Computed values

TaNiSi (Pnma, #62)
functional: r²SCAN
density of states within about 0.4 eV of the Fermi level: 0.542 states/eV per atom

In2PSb (Ima2, #46)
functional: PET-MAD-S 1.6 (machine-learned potential)
elastic Debye temperature: 224.2 K

Nb2WCN2 (P-6m2), (11-20) surface, 5.9 Å film
functional: r2SCAN+SOC
density of states within about 0.2 eV of the Fermi level: 0.492 states/eV per atom

InBiS (C2/m, #12), 2D form, 1 monolayer
functional: r2SCAN+D3(BJ)+SOC
ionization energy: 4.63 eV

Mo3TeSSe4 (Cm, #8)
functional: HSE06+D3(BJ)
remark: doubtful: it includes the strain energy of another functional's geometry
energy of mixing from Mo3S2Se4 and Mo3Te2Se4 in the Cm structure: 1.597 meV/atom

BaSrPd2P2 (P-3m1, #164), arsenic-on-phosphorus substitution, 1 out of 8
functional: HSE06
substitution energy: 0.00 eV

Co2Ni3PtCu8 (C2, #5)
functional: MACE-MPA-0 (machine-learned potential)
energy of formation: 0.05 eV/atom

Ca4In2O (I41/amd), Mg substituting for Ca (13-fold site), 1 in 16
functional: r²SCAN
substitution energy: 0.80 eV